DFT results

- Ni2 Sb1 Te2 in P6_3mc, No. 186: r²SCAN formation enthalpy -0.23 eV per atom
- Ca2La2SnO7 in P21: r²SCAN V/N 14.9 Å³ per atom
- Cs1 Pt4 Ra1 (111) surface in F-43m, No. 216, another cut: r²SCAN+rVV10 specific surface energy 0.91 J m⁻²
- Ba1 I3 Na1 in R-3, No. 148: r²SCAN+U, at the ground state's structure Eu²⁺ 5d level depth below the CBM (est.) 1.11 eV
- Cl2 F2 K1 Sc1 in P4/mmm, No. 123: r²SCAN net spin moment 0.00 μ_B/atom
- Al1 Li3 Te3 in C222_1, No. 20, Sb incorporated on the Te sublattice (Sb_Te): the study of a defect (r²SCAN+rVV10, against HSE06's band edges) E_form (mid-gap Fermi level, growth conditions favoring the defect) 1.02 eV
- RbKSnO3 in C2/c: r²SCAN net spin moment 0.00 μ_B/atom
- Os(0001) surface under −1.5% strain at 75 °C and 100 Pa: VASP (RPBE) minimum energy change for swapping with a second-layer atom 0.00 eV, activation barrier for the O + H reaction 1.44 eV, barrier height for OH + H 0.91 eV, cleaning time (log10 of the value in seconds) 7.78